DFT results

bare W(110), F atom (bonded to B, and to W of the surface; one of 3 alike) of intact adsorbed BF3, coverage 0.88 per nm²
functional: r2SCAN+rVV10
bonded F–B distance: 1.41 Å
F(adsorbate)-W(surface) bond distance: 2.32 Å
perpendicular height above the outermost heavy atom of the adsorbate-free substrate: 2.3 Å

fluorinated m-HfO2(001) with 7.6 bridging F/nm², F atom (bonded to B) of intact adsorbed BF3, adsorbate coverage of 0.95 per nm²
functional: r2SCAN+rVV10
remark: one of several forms of this termination; the surface is metastable, as it has a lower form
bonded F–B distance: 1.33 Å
perpendicular height above the outermost heavy atom of the adsorbate-free substrate: 2.2 Å